Computed values

Q: What does PBEsol on r2SCAN geometries give for interstitial H (4.2 Å into the monoclinic HfO2(010) from the electrode's outer plane; nearest its centre are H at 0.0 Å, Hf at 2.0 Å and Hf at 2.0 Å) in a stack of monoclinic HfO2(010) between TiN(001) electrodes (remark: atoms' shifts narrowly missed their lab check; one small model of the interface; the stack has a lower, rebuilt form; includes a wider rearrangement of the stack; atoms move off their sites)?
A: The initial-state contribution to the defect-induced Hf 4f binding-energy shift ΔE_B of an individual atom 2.0 Å from the defect center (algebraically lower of 2 distinct shifts at that distance) is -0.29 eV, the defect-induced chemical shift of the hafnium 4f binding energy (initial state, one atom, higher-valued of 2 environments at 2.0 Å from the defect centre) is 0.57 eV, the defect-induced O 1s BE shift in the initial-state approximation (one atom, 2.4 Å from the defect center) is 0.15 eV, the defect-induced chemical shift of the oxygen 1s binding energy (initial state, one atom, 3rd highest value among 3 environments at 2.6 Å from the defect centre) is -0.45 eV, the initial-state ΔBE(O 1s) due to the defect (single atom, 2nd highest ΔBE of 3 site types 2.6 Å from defect center) is -0.22 eV and the initial-state O 1s BE shift due to the defect for the atom with the highest of 3 distinct values 2.6 Å from its center is 0.54 eV.